Computed values

Formula	Case	Method	Remark	ΔE_vac vs. the unmodified surface (referenced to the potential deep in the slab) [eV]
Cl-exchanged α-cristobalite SiO2(101) (initially 4.9 single silanols per nm², 1.2 OH per nm² replaced by Cl)	periodic surface cell, 1.63 nm² in area	HSE06//r²SCAN+rVV10	-	0.14
Si(100) slab with HCl uptake of 3.4 molecules per square nanometre, built from the bare p(2×2) surface with buckled dimers	periodic surface cell, 1.18 nm² in area	RPBE//r²SCAN+rVV10	r2SCAN+rVV10 missed its lab check on level shifts	0.33
initially clean monoclinic HfO2(-111) with 6.9 O atoms per nm² replaced by S	periodic surface cell, 1.31 nm² in area	r²SCAN+rVV10	a rebuilt layer, which a real surface needn't reach	1.00
AlN(10-10) slab with 1.1 HCl per nm² adsorbed on its originally bare surface	periodic surface cell, 0.93 nm² in area	HSE06//r²SCAN+rVV10	-	0.60
reconstructed clean β-Si3N4(0001) surface after replacement of 0.7 N atoms per nm² with 3 F each	periodic surface cell, 1.50 nm² in area	rev-vdW-DF2//r²SCAN+rVV10	a rebuilt layer, which a real surface needn't reach	0.26
initially clean rutile TiO2(110) with 7.8 O atoms per nm² each replaced by 2 Cl atoms	periodic surface cell, 1.15 nm² in area	rev-vdW-DF2//r²SCAN+rVV10	a rebuilt layer, which a real surface needn't reach; sensitive to the slab's thickness	1.20